First-principles data

According to PW6B95-D3(BJ)//ωB97X-D3(BJ), the reactant complex of the gas-phase abstraction Pt(acac)2 + OH → Pt(CH3C(O)CHC(CH2)O)(acac) + H2O (doublet; acac: acetylacetonate) (remark: not checked against measurements) has an enthalpy at 298 K relative to the separated reactants of -27.9 kJ/mol.